DFT results

[PBE0-D3(BJ)//ωB97X-D3(BJ)] gas-phase ion-pair formation e⁻ + SbH2(tBu) → SbH2⁻ + tBu⁺ + e⁻ (remark: not checked against measurements): thermodynamic threshold energy at 0 K = 7.39 eV
[CCSD(T)//ωB97X-D3(BJ)] the gas-phase dissociative ionization e⁻ + MgI → Mg⁺ + I + 2 e⁻ (remark: not checked against measurements): thermodynamic threshold energy at 0 K = 9.47 eV
[r²SCAN on HSE06 geometries] α-quartz SiO2, substitutional B on the Si site adjacent to substitutional N on the O site, charge -1, spin 1/2, about C1 symmetry, nucleus: O with 2 Si at 1.60 to 1.63 Å, 2.73 Å from the atom with the most spin, the lower in isotropic coupling's size of 2 such (remark: in a test radical the isotropic part was over 25% off the all-electron value): isotropic part of the ¹⁷O hyperfine tensor = -4.20 MHz, ¹⁷O anisotropic hfi parameter (A∥ − a)/2 = -1.24 MHz
[HSE06 (partly with r²SCAN force constants) + T-matrix] 3C-SiC (space group F-43m), Cu on Si's site, neutral, 3 unpaired electrons (remark: not checked against measurements; leaves out scattering by the defect's spin or reorientation; from a small supercell, whose images affect the defect strongly): resonance frequency for phonon scattering = 5.1 THz
[ωB97M-V//ωB97X-D3(BJ)] the gas-phase dissociation Zr(OMe)3(SMe)⁻ → Zr(OMe)2(SMe)⁻ + OCH3 (remark: not checked against measurements; the ion is at best metastable; a dipole-bound anion wouldn't show in this basis): ΔE of dissociation at 0 K = 4.39 eV
[transition-state theory on optB88-vdW//r²SCAN+rVV10] (0001) surface of wurtzite CoO bearing 5.7 bridging OH groups per square nanometre, representing cobalt native oxide, reaction [C6H5N]H* + HfCl4 → [C6H5N]HfCl3* + HCl at a full inhibitor layer of aniline (bound by aniline + OH* → C6H6N* + H2O; 3.6 per nm²), surface cell area 1.40 nm², p = 10 Pa (remark: not checked against measurements; from a constrained structure, not a true saddle; other bonds change too; the products lie above the transition state; this method nearly closes the oxide's gap; with estimated vibrations): log10 of the net rate per site in s⁻¹ at 150 °C, ignoring competing reactions = -31.7, log10 of the net rate per site in s⁻¹ at 250 °C, ignoring competing reactions = -22.7, log10 of the net rate per site in s⁻¹ at 350 °C, ignoring competing reactions = -16.6
[r²SCAN+rVV10] wurtzite AlN with Mg on 16.7% of the cation sites and Zr on 16.7% of the cation sites, (0001) film at -2% biaxial strain, one quasi-random Al32Mg8Zr8N48 cell (remark: this method missed its lab check): k_t² = 9.8 %
[RPBE//r²SCAN+rVV10] bare NiAl(110) surface, reaction MoCl5 → MoCl4* + Cl*, 0.92 nm² supercell (remark: not checked against measurements): reaction energy from the separated reactants to the adsorbed products, with the surface annealed = -1.51 eV
[HSE06+rVV10 on r²SCAN+rVV10 geometries] Al/h-BN (one Al atom, pristine unsupported monolayer) (remark: the same calculation in r2SCAN+rVV10 missed its lab check): E_bind at the most favourable binding site, free-atom reference, positive when bound = 0.32 eV, energy at the top of the pass-through barrier, relative to the atom far from the sheet = 5.78 eV
[ωB97X-D3(BJ)] the gas-phase oxidative addition CoCp(CO) + Si2H6 → Co(SiH3)2Cp(CO): Si···Si separation in the product (cleaved bond) = 2.89 Å, Mayer index of the scissile Si–Si bond after cleavage, in the product = 0.14, Co-Si distance (shorter new bond in the product) = 2.23 Å, Co-Si Mayer bond order (shorter new bond in the product) = 0.75, Co-Si distance (longer new bond in the product) = 2.24 Å, Co-Si Mayer bond order (longer new bond in the product) = 0.76
[harmonic transition-state theory on optB88-vdW//rev-vdW-DF2] elementary step *Al(CH3CH(CH2)CH3)(acac) → *Al(CH3CH(CH2)CH3) + *acac on the Al/Sc termination of Al3Sc(111), acac: acetylacetonate (remark: the same calculation in rev-vdW-DF2 missed its lab check on barriers; DFT didn't follow the whole path): log10 of the forward rate coefficient in s⁻¹ at 200 °C = 7.5, log10 of the forward rate coefficient in s⁻¹ at 300 °C = 8.4, log10 of the forward rate coefficient in s⁻¹ at 400 °C = 9.1, log10 kb (s⁻¹ per site, unit coverages) at 300 °C = 8.8
[HSE06 + Boltzmann transport with a constant mean free path] ZrTi2H4 (space group Fd-3m), r2SCAN-relaxed structure (remark: the same calculation in r2SCAN missed its lab check; its Fermi surface is small, so slight doping could change this greatly; this method found a gap on its coarse mesh, which may be false): initial slope dρ_H/dB of the ordinary Hall resistivity at 295 K (negative if electron-like) = -7.68 ×10⁻¹⁰ m³/C
[transition-state theory on rev-vdW-DF2//r²SCAN+rVV10] clean W(110), reaction IiPr → C9H15N2* + H* (by C-H scission; IiPr = 1,3-diisopropylimidazol-2-ylidene), surface cell area 1.13 nm², p = 10 Pa (remark: this method missed its lab check on sticking probabilities; assumes that the H is carried off): log10 of the net rate per site in s⁻¹ at 150 °C, ignoring competing reactions = 4.3, log10 of the net rate per site in s⁻¹ at 250 °C, ignoring competing reactions = 4.3, log10 of the net rate per site in s⁻¹ at 350 °C, ignoring competing reactions = 4.2, log10 of the net rate per site in s⁻¹ at 450 °C, ignoring competing reactions = 4.2
[HSE06 on r²SCAN+rVV10 geometries] Al0.75Sc0.25N (wurtzite), Y content 12.5% of cation sites, fully relaxed, one Al30Sc12Y6N48 SQS, lowest unconstrained polarization switching pathway found for 48 f.u. (remark: not checked against measurements): activation barrier for ferroelectric switching = 48.1 meV per formula unit
[r²SCAN] Al4Ca (space group I4/mmm), interstitial Al (remark: this method missed its lab check on diffusion in compounds): Em in the basal plane = 0.37 eV, basal-plane diffusion activation energy Q, E_f + Em, stoichiometric composition at 300 °C = 2.43 eV, migration barrier along c = 0.73 eV, Ea of diffusion along [001], formation energy included, stoichiometric material at 300 °C = 2.79 eV
[r²SCAN] a-In–Ga–Zn–O with cation ratio In:Ga:Zn = 2:1:2, H atom (neighbours Zn at 1.69 Å (which has 4 O), In at 2.04 Å (4 O); nearest O at 2.35 and 2.56 Å) at interstitial H (charge 0; as H on metal; nearest metals Zn at 1.7 Å, In at 2.0 Å, Zn at 3.1 Å, In at 3.2 Å and Ga at 3.3 Å) (remark: a learned potential made the glass; the structure isn't a minimum in HSE06; this form is never the stable one in HSE06): isotropic hyperfine coupling a_iso(¹H) = 534 MHz, ¹H A-tensor principal value (smallest by absolute value) = 531 MHz, principal hyperfine parameter Aii of ¹H (second largest in magnitude) = 533 MHz, ¹H A-tensor principal value (largest by absolute value) = 539 MHz